First-principles data

RPBE + defect scattering theory run on RuAl (Pm-3m), F at a vacancy of Ru near Ru on Al's site (remark: not checked against measurements; it's magnetic in only some functionals) finished: residual resistivity in the dilute limit = 14.9 μΩ cm per at.%